{"compound": "C5H8N12O5", "space_group": "#2", "method": "r2SCAN", "Eg (r2SCAN, no SOC) [eV]": 3.03}
{"compound": "CrCoH", "space_group": "Pmma", "method": "r2SCAN", "electric field gradient Vzz at Cr [×10²¹ V/m²]": 1.08, "chromium electric field gradient (EFG) asymmetry parameter": 0.22, "absolute value of eQV_zz/h at the chromium nucleus [MHz]": 3.93, "highest Cr NQR frequency [MHz]": 1.98, "electric field gradient Vzz at Co [×10²¹ V/m²]": 2.31, "cobalt electric field gradient (EFG) asymmetry parameter": 0.05}
{"compound": "Li2Pd3Ag4", "space_group": "C2/m", "method": "r2SCAN", "density of electronic states at εF [per eV per atom]": 0.30}
{"compound": "CeLa3O4Cl4", "space_group": "#25", "method": "r2SCAN+U", "effective density of states in the valence band at room temperature [cm^-3]": 9.7e+20, "valence-band separation Ev1 − Ev2 within the VBM spin channel [eV]": 2.69, "energy offset to the valence-band maximum of the other spin channel [eV]": 2.70}
{"compound": "Ni2Pt2SnSi", "space_group": "P4mm", "method": "r2SCAN", "Ni 3d orbital occupancy per atom": 8.9, "EF-referenced center of mass of the occupied Ni 3d partial DOS [eV]": -2.40, "Pt 5d orbital occupancy per atom": 9.1, "EF-referenced center of mass of the occupied Pt 5d partial DOS [eV]": -4.12, "Sn 5s orbital occupancy per atom": 1.4, "EF-referenced center of mass of the occupied Sn 5s partial DOS [eV]": -9.02}
{"compound": "PtIr3Mg2Si4", "space_group": "#115", "method": "r2SCAN", "absorptive part of the interband relative permittivity at 0.5 eV": 43, "absorptive part of the interband relative permittivity at 0.75 eV": 43, "absorptive part of the interband relative permittivity at 1 eV": 42, "absorptive part of the interband relative permittivity at 1.25 eV": 33, "absorptive part of the interband relative permittivity at 1.5 eV": 29, "absorptive part of the interband relative permittivity at 2 eV": 21}
{"compound": "Ni3Fe", "space_group": "#65", "method": "r2SCAN", "hyperbolic spectral bandwidth Δ(ħω) [eV]": 0.00, "interband ε2 averaged over 800–2500 nm": 27}
{"compound": "Ba5Sb3Cl", "space_group": "#193", "method": "r2SCAN+rVV10", "Ba 5p orbital occupancy per atom": 6.0, "barium 5p band centre (filled states only, valence band top at zero) [eV]": -14.10, "Sb 5s orbital occupancy per atom": 1.8, "antimony 5s band centre (filled states only, valence band top at zero) [eV]": -8.35, "Sb 5p orbital occupancy per atom": 4.9, "antimony 5p band centre (filled states only, valence band top at zero) [eV]": -1.56}